## Zn2SrBa2Ge2 [R-3m]
r2SCAN+rVV10 results
g(EF): 0.41 per eV per atom

## Zr2VCo2 [Immm]
r2SCAN results
g(EF): 0.90 per eV per atom

## Ru6Zr5Hf [Immm]
r2SCAN results
g(EF): 0.22 per eV per atom

## Ta4CuS8 [P-1]
r2SCAN+rVV10 results
g(EF): 0.41 per eV per atom

## Nd2Li2Si3 [Cmcm]
r2SCAN results
g(EF): 0.14 per eV per atom

## CoIn2Sn [Cmcm]
r2SCAN results
g(EF): 0.36 per eV per atom

## ZnIr2Y2 [C2/c]
r2SCAN results
g(EF): 0.38 per eV per atom

## Co4EuLiP4 [P4/mmm]
r2SCAN results
g(EF): 0.59 per eV per atom